Computed values

When the band of the symmetric C-H stretch of CH3 bonded to three Ru (one mode per cell) at the reacting site before the step Me* + H* → CH4 (earlier: CH4 dissociates at a bond to H) on bare Ru(0001) (1.0 nm² cell) is calculated with r2SCAN+rVV10, the mean bond length ⟨r⟩ of the stretching bonds is 1.121 Å and the longitudinal Cartesian force constant between the bonded atoms is 23.8 eV/Å².
We ran PBEsol on the band of the O-H stretch of hydrogen-bonded OH bonded to Si (one mode per cell) at the reacting site after the step O-HfCl3* + H2O → O-HfCl2(OH)* + HCl (earlier: HfCl4 binds at O-H and loses Cl as HCl) on SiO$_{2}$(101) (α-cristobalite, 4.9 single silanols/nm²) (in-plane cell area of 1.6 nm²) (remark: the product may have lower forms) and found that its mean bond length ⟨r⟩ of the stretching bonds is 1.000 Å.